MS-PBEl gives the (11-20) surface of CaMg2AsSb (P3m1) (11.2 Å film) (remark: doubtful: it includes the strain energy of another functional's geometry) a surface energy σ of 0.68 J m-2.

DFT-HSE06 predicts that Te substituting for S (site 1 of 4) in Li2CoGeS4 (Pc) (1 in 16) has a computed largest eigenvalue gap in the neighborhood of the Fermi level of 2.599 eV, a computed HOMO-LUMO gap of 2.599 eV, a total magnetization of the cell of 12 μB and a maximum atom-resolved spin moment of 2.594 μB.

DFT-PBEsol gives a (101̄0)-oriented surface of Sc₃RuRh₂Ga₃ (P6̄2m) (6.3 Å film) a surface energy σ of 1.83 J m-2.

HSE12 gives Rh₂NiSn (Fm3̄m) a near-Fermi-level density of states (DOS, window half-width ≈ 0.2 eV) of 0.754 states/eV per atom, a DOS spin polarization near EF of -84.81 % and a maximum atom-resolved spin moment of 1.235 μB.

DFT-r2SCAN gives a slab model of the (100) surface of WPd₃ (about 9 Å thick ({0001} on the underlying hexagonal axes)) a near-Fermi-level density of states (DOS, window half-width ≈ 0.2 eV) of 0.790 states/eV per atom.

DFT-PBEsol predicts that Ti₄Ir₃ (P6₃/m) has a volume of 15.2 Å3/atom.

AM05 gives a (1 1 0)-oriented surface of TiPd₃Zn₂ (P4/mmm) (8.1 Å film) a near-Fermi-level density of states (DOS, window half-width ≈ 0.2 eV) of 0.795 states/eV per atom, a DOS spin polarization near EF of 9.07 % and a maximum atom-resolved spin moment of 0.459 μB.

DFT-PBEsol gives Hf₄NiPd₇Sn₄ (P4̄3m) a computed bandgap of 0.00 eV.

DFT-r2SCAN gives the point defect Cu_Pd in LuPd₂Si₂ (I4/mmm) (1 in 10) a near-Fermi-level density of states (DOS, window half-width ≈ 0.4 eV) of 0.424 states/eV per atom.

DFT-r2SCAN gives the point defect Oᵢ× in Ti₅Co₃ (P6₃/mcm) (32-atom cell) a near-Fermi-level density of states (DOS, window half-width ≈ 0.4 eV) of 1.020 states/eV per atom.

r2SCAN+rVV10 gives the point defect O_N in Ca₃N (P6₃/mcm) (1 in 6) a near-Fermi-level density of states (DOS, window half-width ≈ 0.4 eV) of 0.514 states/eV per atom.

DFT-HSE06 predicts that a (1 1 0)-oriented surface of HfZr₄N (P1̄) (11.1 Å film) has an electron work function of 3.60 eV.